Calculated properties

DFT (PBE) run on YSc₆InN₈ (yttrium scandium indium nitride) (space group Pmm2, orthorhombic) finished: maximum distance from Sc to its first-shell neighbors = 2.345 Å
DFT (PBE) run on V-Rh-Co-Ga compound V₆RhCo₆Ga₁₆ (space group Fm3̄m, cubic) finished: a = 11.73 Å
r2SCAN meta-GGA run on SnGe₂ (tin germanide) (space group Pnnm, orthorhombic) finished: ΔH_f = 0.38 eV/atom
DFT (PBEsol) run on PbZnSeTe (space group R3m, rhombohedral) finished: electronic density of states near the Fermi level (within about 0.2 eV) = 0.106 states/eV per atom
PET-OMat-S (machine-learned potential) run on Mn-Fe-Pt compound MnFePt₂ (space group Pmmm, orthorhombic) finished: ΔH_f = -0.29 eV/atom
DFT (PBE) run on Nb-Fe-Sn compound Nb₁₀FeSn₇ (space group P3̄1m, trigonal) finished: magnetization M = 0.12 μB/atom
GLLB-SC run on Sn2Ge2SeTe3 (space group Cm), +1.5% uniaxial strain along [001], other dimensions held finished: conduction-band effective mass = 0.19 m₀
DFT (PBE) run on L10 PdZn (space group P4/mmm, tetragonal) finished: elastic stiffness coefficient c13 = 125.9 GPa, elastic stiffness coefficient c33 = 160.9 GPa, elastic stiffness coefficient c44 = 76.24 GPa, direction-averaged ω_p = 7.066 eV, bare in-plane plasma frequency ω_p,ab = 6.046 eV, unscreened plasma frequency along c = 8.756 eV
r2SCAN meta-GGA run on SbB2P3 (space group P3m1) finished: electronic density of states near the Fermi level (within about 0.2 eV) = 0.165 states/eV per atom
PET-OMat-S (machine-learned potential) run on AlTaO₄ (aluminum tantalum oxide) (space group Cmc2₁, orthorhombic), under +2.25% shear between [001] and [010] finished: strain energy = 1.876 meV per atom, shear stress = 2.191 GPa
DFT (PBE) run on PtNiSi₂ (platinum nickel silicide) (space group Pmc2₁, orthorhombic), ε_biax = -0.8% in the (100) plane finished: cell volume per atom = 13.7 Å³/atom
r2SCAN meta-GGA run on Hf3InN4 (space group Pm-3m) finished: cell volume per atom = 12.0 Å³/atom